DFT results

Within rev-vdW-DF2//r2SCAN+rVV10, the reaction HfCp(NMe2)3 → C11H22HfN3* + H* (by C-H scission; HfCp(NMe2)3 = (cyclopentadienyl)tris(dimethylamido)hafnium) at a full inhibitor layer of benzaldehyde (bound by benzaldehyde → C7H5O* + ½ H2; 2.5 per nm²) on clean Ru(0001) (1.57 nm² of surface per supercell) (remark: not checked against measurements; a product has no bond to the surface, and might desorb) is found to have a ΔE, separated reactants → adsorbed products of -0.04 eV.
Within r2SCAN+rVV10//rev-vdW-DF2, the reaction CH3NH2* → CH3* + NH2* on Rh(111) (remark: not checked against measurements; the slab's lower magnetic state isn't used) is found to have a reaction energy relative to isolated adsorbed species, without coadsorbate interactions of -0.01 eV.